At the PBE level, the F_O defect (site 2 of 4) in PdAg2P2O7 in C2/c (substitution level 1/14) (remark: doubtful) shows a total spin magnetic moment of the cell of 1 μB and a largest local magnetic moment (spin contribution) of 0.337 μB. According to revPBE, the Al_Ge defect in Ge3Si3N8 in P-6 (substitution level 1/6) (remark: doubtful: the moment doesn't fit the electron count, so bands are partly filled on this k-mesh) has a total spin magnetic moment of the cell of 0.852 μB and a largest local magnetic moment (spin contribution) of 0.219 μB. At the PBE level, the Fe_Al defect (site 2 of 3) in Ga2InAl3N6 in P1 (substitution level 1/9) shows a total spin magnetic moment of the cell of 5 μB and a largest local magnetic moment (spin contribution) of 3.444 μB. According to mBJ, a vanadium dopant on a Si site (site 1 of 2) in ZrSi5N8 in I-4 (substitution level 1/10) (remark: doubtful) has a total spin magnetic moment of the cell of 1 μB.